DFT results

According to HISS, an Au$_2$NSr$_4$(100) slab (I4/mmm) (12.6 Å slab) has a density of states within about 0.2 eV of the Fermi level of 0.422 states/eV per atom.

At the WC level, a Rh$_2$TaZn(100) slab (I4/mmm) (4.1 Å slab) shows a density of states within about 0.2 eV of the Fermi level of 0.801 states/eV per atom.

At the r2SCAN level, an Au$_5$Hf(100) slab (C2/m) (13.2 Å slab) shows a density of states within about 0.2 eV of the Fermi level of 0.418 states/eV per atom.

According to r2SCAN, the (10-10) surface of Nb2IrCo3 (P63/mmc) (8.2 Å film) has a density of states within about 0.2 eV of the Fermi level of 1.187 states/eV per atom.

At the PBEsol level, a (001) film of MgSe$_3$Y$_2$ (approximately 9 Å thick, indexed in the ordered unit cell, with Sc on the outermost Y sites) shows a density of states within about 0.2 eV of the Fermi level of 0.631 states/eV per atom.

According to r2SCAN+SOC, a Pd$_6$ScSn$_2$(10$\bar{1}$0) slab (P$\bar{6}$2m) (19.4 Å slab) has a density of states within about 0.2 eV of the Fermi level of 0.312 states/eV per atom.

At the PBEsol level, a Cu$_2$La(110) slab (I4$_1$/amd) (12.7 Å slab) shows a density of states within about 0.2 eV of the Fermi level of 0.704 states/eV per atom.

According to LDA, a Pt$_4$Rh(110) slab (I4/m) (13.1 Å slab) has a density of states within about 0.2 eV of the Fermi level of 1.852 states/eV per atom.

According to r2SCAN, Hf$_7$Zr$_3$ (Immm) has a density of states within about 0.2 eV of the Fermi level of 1.060 states/eV per atom.

At the HSE06 level, a SnTe$_3$(100) slab (P4/nmm) (8.8 Å slab) (remark: doubtful) shows a density of states within about 0.2 eV of the Fermi level of 0.339 states/eV per atom.

At the LDA level, a Bi$_2$Sc$_6$Zn(10$\bar{1}$0) slab (P$\bar{6}$2m) (13.5 Å slab) shows a density of states within about 0.2 eV of the Fermi level of 1.691 states/eV per atom.

According to r2SCAN, the (101) surface of Fe2CoPd3 (P4/mmm) (10.3 Å film) (remark: doubtful) has a density of states within about 0.2 eV of the Fermi level of 0.744 states/eV per atom.